Task: estimate the HSE result for trigonal Al3NP2 in P3m1 (at 5 GPa).
Answer: change in volume -4.203 %

Task: estimate the r²SCAN result for rhombohedral AlGa3B3N7 in R3m (at 8 GPa).
Answer: change in volume -3.102 %

Q: What does r2SCAN+D3(BJ) give for orthorhombic PtNO2F6 in Cmmm (at 4.5 GPa)?
A: The change in volume is -11.68 %.

Q: What does r²SCAN give for tetragonal Ga2InP2As in I-4m2 (at 1 GPa)?
A: The change in volume is -1.251 %.

Q: What does r²SCAN give for trigonal CuLaS2 in P3m1 (at 3 GPa)?
A: The change in volume is -3.975 %.

Task: estimate the r2SCAN+D3(BJ) result for rhombohedral TiZr3S8 in R-3m (at 8 GPa).
Answer: change in volume -13.21 %

Q: What does HSE give for tetragonal Cd2GeSiAs4 in I-4 (at 1.5 GPa)?
A: The change in volume is -2.183 %.

Q: What does r²SCAN give for rhombohedral BiCaO3 in R3 (at 5 GPa)?
A: The change in volume is -4.671 %.

Q: What does r²SCAN give for scheelite-type ZrSiO4 (at 15 GPa)?
A: The change in volume is -5.277 %.

Task: estimate the r²SCAN result for tetragonal Mg3BN3 in P4/mmm (at 5 GPa).
Answer: change in volume -3.595 %

Q: What does r²SCAN give for trigonal Hf2N2S in P-3m1 (at 8 GPa)?
A: The change in volume is -3.972 %.

Q: What does r²SCAN give for tetragonal AlAg5 in P4/mmm (at 6 GPa)?
A: The change in volume is -4.856 %.

Task: estimate the r²SCAN result for kesterite Cu2ZnSnSe4 in I-4 (at 3 GPa).
Answer: change in volume -4.113 %

Q: What does r²SCAN give for PdNiAgIn2 in P3m1 (at 12 GPa)?
A: The change in volume is -8.329 %.

Task: estimate the r²SCAN result for tetragonal RhMoZrHf in P4mm (at 3 GPa).
Answer: change in volume -1.666 %

Task: estimate the r²SCAN result for tetragonal AlGaP2 in P-4m2 (at 4.5 GPa).
Answer: change in volume -4.467 %

Q: What does r²SCAN give for tetragonal Mg2STe in I-42d (at 2 GPa)?
A: The change in volume is -3.775 %.

Q: What does r2SCAN+D3(BJ) give for Sb2S2Se in R-3m (at 4.5 GPa)?
A: The change in volume is -8.719 %.

Task: estimate the r²SCAN result for trigonal GeSiC in P3m1 (at 3 GPa).
Answer: change in volume -2.132 %

Q: What does GGA-PBEsol give for CaCrO4 in I41/amd (at 10 GPa)?
A: The change in volume is -9.331 %.

Q: What does r²SCAN give for tetragonal Pt8Co in I4/mmm (at 5 GPa)?
A: The change in volume is -1.830 %.

Task: estimate the r2SCAN+D3(BJ) result for 4H-SnS2 in P63mc (at 1.5 GPa).
Answer: change in volume -4.447 %

Task: estimate the HSE result for rhombohedral Al5In2Sb4As3 in R3m (at 2 GPa).
Answer: change in volume -3.134 %

Q: What does r²SCAN give for hexagonal NiRu5 in P-6m2 (at 10 GPa)?
A: The change in volume is -2.937 %.